First-principles data

Within MACE-MPA-0 (machine-learned potential), Pb₃SeSnTe₃ (space group R3m, No. 160) (remark: without LO-TO splitting) is found to have a maximum zone-center phonon frequency (no LO-TO splitting) of 152 cm⁻¹.
Within PET-OMat-S (machine-learned potential), CoIr₂Mn₄ (space group R3̄m, No. 166) (remark: without LO-TO splitting) is found to have a maximum zone-center phonon frequency (no LO-TO splitting) of 236 cm⁻¹.
FeO₆Sc₂V (space group R3, No. 146) was studied in MACE-MPA-0 (machine-learned potential) (remark: without LO-TO splitting), where its maximum zone-center phonon frequency (no LO-TO splitting) equals 543 cm⁻¹.
Rb2NaCrI6 (space group P-3m1) was studied in SevenNet-l3i5 (machine-learned potential) (remark: without LO-TO splitting), where its maximum zone-center phonon frequency (no LO-TO splitting) equals 212 cm⁻¹.
Al₃Ir₄MgRh₄Zn₄ (space group P4̄2m, No. 111) was studied in PET-OMAD-S (machine-learned potential) (remark: without LO-TO splitting), where its maximum zone-center phonon frequency (no LO-TO splitting) equals 367 cm⁻¹.
Within PET-OMat-S (machine-learned potential), Hg₄PbS₅ (space group I4/mmm, No. 139) (remark: without LO-TO splitting) is found to have a maximum zone-center phonon frequency (no LO-TO splitting) of 236 cm⁻¹.
Within MACE-MPA-0 (machine-learned potential), Ba₂BiFeO₆ (space group Fm3̄m, No. 225) (remark: not the ground state; without LO-TO splitting) is found to have a maximum zone-center phonon frequency (no LO-TO splitting) of 613 cm⁻¹.
Within PBEsol, CuNiPd₄Sn₂ (space group Pmmm, No. 47) ([010]–[001] shear strain: +1.5%) (remark: without LO-TO splitting) is found to have a maximum zone-center phonon frequency (no LO-TO splitting) of 224 cm⁻¹.
N₂TeU₂ (space group P3̄m1, No. 164) was studied in MACE-MPA-0 (machine-learned potential) (remark: without LO-TO splitting), where its maximum zone-center phonon frequency (no LO-TO splitting) equals 358 cm⁻¹.
Within PET-OMat-S (machine-learned potential), As₃PPb₂Zn₂ (space group C2, No. 5) (remark: without LO-TO splitting) is found to have a maximum zone-center phonon frequency (no LO-TO splitting) of 304 cm⁻¹.
CoLiSiZr (space group F4̄3m, No. 216) was studied in MACE-MPA-0+D3(BJ) (machine-learned potential) (remark: without LO-TO splitting), where its maximum zone-center phonon frequency (no LO-TO splitting) equals 568 cm⁻¹.
Within HSE06, La4Zn2In (space group R-3m) (remark: without LO-TO splitting) is found to have a maximum zone-center phonon frequency (no LO-TO splitting) of 132 cm⁻¹.
Within HSE06, NbSbV₂ (space group Ama2, No. 40) (remark: without LO-TO splitting) is found to have a maximum zone-center phonon frequency (no LO-TO splitting) of 279 cm⁻¹.
Within MACE-MPA-0 (machine-learned potential), PbPdTi (space group F4̄3m, No. 216) (remark: without LO-TO splitting) is found to have a maximum zone-center phonon frequency (no LO-TO splitting) of 152 cm⁻¹.
Li₂MgSiTe₄ (space group I4̄2m, No. 121) was studied in PBEsol (remark: without LO-TO splitting), where its maximum zone-center phonon frequency (no LO-TO splitting) equals 381 cm⁻¹.
Within MACE-MPA-0 (machine-learned potential), Mg5NiIn (space group P4/mmm) (remark: without LO-TO splitting) is found to have a maximum zone-center phonon frequency (no LO-TO splitting) of 259 cm⁻¹.
Within MACE-MPA-0 (machine-learned potential), Sr4Sn3O10 (space group I4/mmm) (remark: without LO-TO splitting) is found to have a maximum zone-center phonon frequency (no LO-TO splitting) of 690 cm⁻¹.
Within PBEsol, PbFCl-type lanthanum fluorosulfide (biaxial ε_∥ = +0.5%, (001) plane) (remark: without LO-TO splitting) is found to have a maximum zone-center phonon frequency (no LO-TO splitting) of 334 cm⁻¹.
EuPd₅ (space group F4̄3m, No. 216) was studied in r2SCAN (remark: without LO-TO splitting), where its maximum zone-center phonon frequency (no LO-TO splitting) equals 285 cm⁻¹.
Ag₂MnSb₂Se₆ (space group C2/m, No. 12) was studied in MACE-MPA-0 (machine-learned potential) (remark: without LO-TO splitting), where its maximum zone-center phonon frequency (no LO-TO splitting) equals 213 cm⁻¹.
TiTa4Re5 (space group P4/mmm) was studied in HSE06 (remark: without LO-TO splitting), where its maximum zone-center phonon frequency (no LO-TO splitting) equals 338 cm⁻¹.
Ag₂Ba₃Sb₄ (space group C2/m, No. 12) was studied in PET-MAD-S 1.6 (machine-learned potential) (remark: without LO-TO splitting), where its maximum zone-center phonon frequency (no LO-TO splitting) equals 152 cm⁻¹.
Within PBEsol, CsCuSe (space group Cmcm, No. 63) (remark: without LO-TO splitting) is found to have a maximum zone-center phonon frequency (no LO-TO splitting) of 339 cm⁻¹.
Al₂Ir₃Ta (space group P4/mmm, No. 123) was studied in PBEsol (remark: without LO-TO splitting), where its maximum zone-center phonon frequency (no LO-TO splitting) equals 418 cm⁻¹.